Computed values

We ran r2SCAN+rVV10 on the reaction RuO4 → RuO3* + O* at a full inhibitor layer of pivalic acid (bound by tBuCOOH → C5H9O2* + ½ H2; 3.4 per nm²) on clean Cu(111) (cell footprint 1.48 nm²) (remark: not checked against measurements; from a constrained structure, not a true saddle; the inhibitors move aside, over an unknown barrier) and found that its apparent activation energy relative to the separated reactants is -2.87 eV, its activation barrier from the adsorbed state is 0.77 eV and its inhibitor-induced shift in transition-state energy (inhibited minus uninhibited surface, each at its best site) is -0.06 eV.